formula; space group; system; functional; remark; result
NiPdCoFe3(010) surface; Cm, no. 8; 7.2 Å film; DFT-PBEsol; -; "DOS within ~0.2 eV of EF 0.996 states/eV per atom; spin polarization near the Fermi level -68.48 %; largest local spin magnetic moment μ_spin 2.923 Bohr magnetons"
Hf3CN2; P-3m1; -; DFT-PBE; -; DOS within ~0.2 eV of EF 0.256 states/eV per atom
gamma-CuTi-type AgTi(100) surface; -; 8.6 Å film; DFT (r2SCAN); -; DOS within ~0.2 eV of EF 0.750 states/eV per atom
β-brass (CuZn); Pm-3m; -; PBE+D3; -; "DOS within ~0.2 eV of EF 0.244 states/eV per atom; Fermi-surface average of vF 13.57 10⁵ m/s"
Al2AgNi(11-20) surface; R-3m, no. 166; 8.4 Å film; DFT-PBEsol; -; DOS within ~0.2 eV of EF 0.522 states/eV per atom
D03 W3Ta(110) surface; -; 6.7 Å film; DFT-PBE; -; DOS within ~0.2 eV of EF 0.992 states/eV per atom
Al7Ni(11-20) surface; P-6m2, no. 187; 4.2 Å film; DFT-PBEsol; doubtful; DOS within ~0.2 eV of EF 0.436 states/eV per atom
L12 Pd3Ti; -; -; DFT-PBE; doubtful; DOS within ~0.2 eV of EF 0.330 states/eV per atom
TiHfGe2Si2; F222, no. 22; -; DFT-PBEsol; -; "DOS within ~0.2 eV of EF 0.348 states/eV per atom; isotropic shear modulus μ (Hill approximation) 101.0 GPa; Young's modulus E in the Hill approximation 243.6 GPa; ν_VRH 0.205; polycrystalline P-wave velocity 5.991 km/s; transverse sound velocity vt of the polycrystalline aggregate 3.649 km/s"
ZrTe2; P-3m1, no. 164; -; LDA (VWN); -; "DOS within ~0.2 eV of EF 0.344 states/eV per atom; Fermi-surface average of vF 5.334 10⁵ m/s"
SnMnCa(100) surface; P4/nmm, no. 129; 11.1 Å film; DFT (r2SCAN); not the ground state; "DOS within ~0.2 eV of EF 0.643 states/eV per atom; spin polarization near the Fermi level -19.80 %; largest local spin magnetic moment μ_spin 3.992 Bohr magnetons"
dhcp Ag(0001) surface; -; 16.5 Å film; LDA (VWN); -; DOS within ~0.2 eV of EF 0.293 states/eV per atom
HfZrSe3Te; P21/m; sheet, 2 layers; PBE+D3(BJ); doubtful; DOS within ~0.2 eV of EF 0.130 states/eV per atom
Sn2CuAu(11-20) surface; P-3m1, no. 164; 6.5 Å film; DFT (LDA); -; DOS within ~0.2 eV of EF 0.638 states/eV per atom
Rh3Si2(0001) surface; P-3m1, no. 164; 20.2 Å film; revPBE; -; DOS within ~0.2 eV of EF 0.408 states/eV per atom
RuB2; Pmmn; -; DFT-PBEsol; -; DOS within ~0.2 eV of EF 0.210 states/eV per atom
Ir; -; -; DFT-PBEsol; -; "DOS within ~0.2 eV of EF 0.909 states/eV per atom; Fermi-surface average of vF 7.924 10⁵ m/s"
NbB; -; (001) film, about 8 Å thick; DFT-PBEsol; doubtful; DOS within ~0.2 eV of EF 0.278 states/eV per atom
CaF2-type CoSi2(110) surface; -; 7.5 Å film; DFT (r2SCAN); -; DOS within ~0.2 eV of EF 0.585 states/eV per atom
WNb(010) surface; Cmmm, no. 65; 11.4 Å film; BLYP; -; DOS within ~0.2 eV of EF 0.842 states/eV per atom
FeCo(11-20) surface; R-3m, no. 166; 8.9 Å film; DFT-PBE; -; "DOS within ~0.2 eV of EF 1.193 states/eV per atom; spin polarization near the Fermi level -70.48 %; largest local spin magnetic moment μ_spin 2.964 Bohr magnetons"
SrSi2(11-20) surface; R-3m, no. 166; 7.8 Å film; DFT-PBEsol; -; DOS within ~0.2 eV of EF 0.493 states/eV per atom
LaPd2Si2; I4/mmm; (100) surface, 8.6 Å film; DFT-PBE; -; DOS within ~0.2 eV of EF 0.647 states/eV per atom
Ba2N; R-3m; (10-11) surface, 10.1 Å film; AM05; -; DOS within ~0.2 eV of EF 0.310 states/eV per atom
Ni2CaSi2(100) surface; I4/mmm, no. 139; 4.0 Å film; DFT-PBE; -; DOS within ~0.2 eV of EF 0.811 states/eV per atom
NbTaCN(010) surface; Cm, no. 8; 4.5 Å film; DFT-PBE; -; DOS within ~0.2 eV of EF 0.681 states/eV per atom
WVSi4; Cmmm, no. 65; -; DFT-PBEsol; -; "DOS within ~0.2 eV of EF 0.328 states/eV per atom; isotropic shear modulus μ (Hill approximation) 168.4 GPa; Young's modulus E in the Hill approximation 396.4 GPa; ν_VRH 0.177; polycrystalline P-wave velocity 7.638 km/s; transverse sound velocity vt of the polycrystalline aggregate 4.784 km/s"
PbIn(11-20) surface; R-3m, no. 166; 14.0 Å film; RPBE; -; DOS within ~0.2 eV of EF 0.527 states/eV per atom
NbZr2C2N; P-3m1, no. 164; -; r2SCAN+SOC; -; DOS within ~0.2 eV of EF 0.247 states/eV per atom
Mo2WTa2(100) surface; C2/m, no. 12; 19.4 Å film; DFT (r2SCAN); -; DOS within ~0.2 eV of EF 0.559 states/eV per atom
Zr2SiGe; P21/m; -; DFT (LDA); -; DOS within ~0.2 eV of EF 0.262 states/eV per atom
Sc2Y2Si3(11-20) surface; P-6m2, no. 187; 11.8 Å film; DFT-PBEsol; -; DOS within ~0.2 eV of EF 0.673 states/eV per atom